According to HSE06, AgCdIrH6 (space group F-43m) (on the lattice of NaCdIrH6) has a lowest optical phonon frequency at Γ (imaginary shown as negative) of -335.9 cm^-1.

At the HSE06 level, V3Al (space group P4/mmm) shows a DOS within ~0.4 eV of EF of 0.519 states/eV per atom.